* Zr₂Ti₂Cu₂O in I4/mmm: DFT (r2SCAN) volume 15 Å³ per atom
* hexagonal Sr(0001) on C49 ZrSi₂(010), fit 3: r2SCAN+rVV10 shortest distance across 2.93 Å, contact potential -2.68 eV